compound  space group  system  functional  remark  result
Ba2F5  Ibam  sulfur on the fluorine site (site 2 of 3), site fraction 1/20  HSE06  doubtful: the average over energy may be far from the value at the Fermi level itself, and can even change the other way  D(E) averaged from about 0.4 eV below to about 0.4 eV above E_F 0.101 states/eV per atom
MoAl5  R-3c  copper on the molybdenum site, site fraction 1/8  r²SCAN+D3(BJ)-ATM+SOC  -  D(E) averaged from about 0.4 eV below to about 0.4 eV above E_F 0.287 states/eV per atom
LaNi4Cu  P-6m2  manganese on the copper site, site fraction 1/6  PBEsol  -  D(E) averaged from about 0.4 eV below to about 0.4 eV above E_F 0.971 states/eV per atom; spin polarisation near the Fermi level -14.08 %; total spin moment m_s of the cell 7.216 μ_B; maximum site-projected spin moment 3.203 μ_B
La4PdSn3  Pmm2  neutral missing tin atom (site 3 of 3), cell size N_atoms = 32  HSE06  -  D(E) averaged from about 0.4 eV below to about 0.4 eV above E_F 0.682 states/eV per atom
In2GeSTe2  P3m1  neutral antisite tellurium on the sulfur sublattice, cell size N_atoms = 24  r2SCAN  -  D(E) averaged from about 0.4 eV below to about 0.4 eV above E_F 0.325 states/eV per atom
NbRhCu4  F-43m  neutral antisite niobium on the rhodium sublattice, cell size N_atoms = 24  AM05  -  D(E) averaged from about 0.4 eV below to about 0.4 eV above E_F 0.676 states/eV per atom
La6CO5  C2/m  -  PBEsol  -  D(E) averaged from about 0.4 eV below to about 0.4 eV above E_F 0.370 states/eV per atom
ordered Ta2.5Nb1.5CN  P3m1  hafnium on the niobium site (site 1 of 3), site fraction 1/12  HISS  -  D(E) averaged from about 0.4 eV below to about 0.4 eV above E_F 0.303 states/eV per atom
RhPdCuIn  F-43m  Zn substituting for In, 25% Zn  r²SCAN+SOC  doubtful  D(E) averaged from about 0.4 eV below to about 0.4 eV above E_F 0.488 states/eV per atom
BaRhIrSn2  P4/nmm  -  MS-PBEl  -  D(E) averaged from about 0.4 eV below to about 0.4 eV above E_F 0.659 states/eV per atom
Nb7Au  P4/mmm  -  WC  -  D(E) averaged from about 0.4 eV below to about 0.4 eV above E_F 0.908 states/eV per atom
Ag5In2Sn  Pmmm  -  HSE06  -  D(E) averaged from about 0.4 eV below to about 0.4 eV above E_F 0.289 states/eV per atom
Pd3Ag8  C2/m  -  LDA  -  D(E) averaged from about 0.4 eV below to about 0.4 eV above E_F 0.274 states/eV per atom
VTaO4  P2_1/c  -  PBEsol  -  D(E) averaged from about 0.4 eV below to about 0.4 eV above E_F 0.374 states/eV per atom; spin polarisation near the Fermi level 92.57 %; VRH shear modulus G 106.3 GPa; VRH-averaged elastic modulus E 276.9 GPa; maximum site-projected spin moment 1.511 μ_B; polycrystalline Poisson's ratio ν (Hill average) 0.302
Ba2CuZnO4  P4/mmm  -  r2SCAN  -  D(E) averaged from about 0.4 eV below to about 0.4 eV above E_F 0.093 states/eV per atom
Heusler TiFe2Ga  -  neutral missing iron atom, cell size N_atoms = 32  PBEsol  -  D(E) averaged from about 0.4 eV below to about 0.4 eV above E_F 0.928 states/eV per atom; spin polarisation near the Fermi level -44.78 %; maximum site-projected spin moment 1.595 μ_B